Computed values

[DFT-LDA] tetragonal NbMoV8Si6 in I-42m, no. 121: density of states within about 0.4 eV of the Fermi level = 0.716 states/eV per atom, energy of mixing from NbV4Si3 and MoV4Si3 in the I4/mcm structure = -1.920 meV/atom
[GGA-PBE] Hf2ZrCN2 in P3m1, neutral N vacancy (next to 6 Hf), 24-atom cell: density of states within about 0.4 eV of the Fermi level = 0.274 states/eV per atom
[AM05] rhombohedral Hf6NbN7 in R-3m, no. 166: density of states within about 0.4 eV of the Fermi level = 0.309 states/eV per atom
[GGA-PBE] orthorhombic Ge2Si5C in Pmm2, no. 25, neutral Si vacancy defect (site 3 of 3), cell size N_atoms = 32: density of states within about 0.4 eV of the Fermi level = 0.192 states/eV per atom
[GGA-PBE] orthorhombic ZrTa2C3 in Pmmn, no. 59 (remark: doubtful): density of states within about 0.4 eV of the Fermi level = 0.286 states/eV per atom
[GGA-PBE] rhombohedral WSiC2 in R3m, no. 160, Cr on the W site, 1 of 7 replaced: density of states within about 0.4 eV of the Fermi level = 0.414 states/eV per atom, spin polarisation near the Fermi level = 8.13 %, net spin moment of the cell = 1.66 μB
[optB88-vdW] trigonal ordered TaWSe2.5Te1.5 in P3m1, no. 156, neutral H at an interstitial site, cell size N_atoms = 36 (remark: doubtful): density of states within about 0.4 eV of the Fermi level = 0.358 states/eV per atom
[GGA-PBE] hexagonal EuCo2Al9 in P6/mmm, no. 191, neutral Al self-interstitial, cell size N_atoms = 24: density of states within about 0.4 eV of the Fermi level = 0.487 states/eV per atom, spin polarisation near the Fermi level = 43.42 %, net spin moment of the cell = 14.14 μB, largest spin moment on one atom = 6.608 μB
[GGA-PBE] Hf3S2Se2Te2, sheet: density of states within about 0.4 eV of the Fermi level = 0.141 states/eV per atom
[optB88-vdW] NbW3S7Se in P3m1: density of states within about 0.4 eV of the Fermi level = 0.205 states/eV per atom
[GGA-PBE] tetragonal Ta2Si in I4/mcm, no. 140: density of states within about 0.4 eV of the Fermi level = 0.577 states/eV per atom
[GGA-PBE] Ag5CuSn2 in Pmm2, neutral Ag vacancy (site 2 of 3), 32-atom cell: density of states within about 0.4 eV of the Fermi level = 0.296 states/eV per atom
[r2SCAN meta-GGA] monoclinic Zr5Al2C3 in C2/m, no. 12: density of states within about 0.4 eV of the Fermi level = 0.307 states/eV per atom
[GGA-PBEsol] HfC in I4/mmm: density of states within about 0.4 eV of the Fermi level = 0.149 states/eV per atom, Drude plasma energy (mean over directions) = 3.501 eV, Drude plasma energy (in the basal plane) = 3.508 eV, Drude plasma energy (along c) = 3.485 eV, resistivity times mean free path, ρλ (mean over directions) = 27.82 10⁻¹⁶ Ω m², resistivity times mean free path, ρλ (in the basal plane) = 27.50 10⁻¹⁶ Ω m²
[r2SCAN meta-GGA] karelianite (V2O3), neutral O vacancy defect, cell size N_atoms = 40: density of states within about 0.4 eV of the Fermi level = 0.583 states/eV per atom, net spin moment of the cell = 0.002 μB, largest spin moment on one atom = 1.360 μB
[revPBE] rhombohedral TaAl in R-3m, no. 166: density of states within about 0.4 eV of the Fermi level = 0.691 states/eV per atom